First-principles data

compound & functional & remark & upper-limit estimate of log10(k$_∞$ / s⁻¹) at T = 200 °C & upper-limit estimate of log10(k$_∞$ / s⁻¹) at T = 300 °C & upper-limit estimate of log10(k$_∞$ / s⁻¹) at T = 400 °C \\
\hline
the gas-phase reaction InMe3(NH2Me) → InMe3 + MeNH2 & a collision-limit estimate on CCSD(T)//PBE0-D3(BJ) & not checked against measurements & 9.8 & 11.2 & 12.1 \\
gas-phase reaction In(NMe2)2(OiPr) → In(NMe2)2 + OiPr & a collision-limit estimate on ωB97M(2)//PBE0-D3(BJ) & not checked against measurements & -15.2 & -9.0 & -4.7 \\
gas-phase reaction AsH2(OtBu) → AsH2 + OtBu & a collision-limit estimate on ωB97M(2)//PBE0-D3(BJ) & not checked against measurements & -12.6 & -7.1 & -3.3 \\
gas-phase reaction Sn(NH2)2 → Sn(NH2) + NH2 & a collision-limit estimate on CCSD(T)//PBE0-D3(BJ) & not checked against measurements & -17.0 & -11.0 & -6.9 \\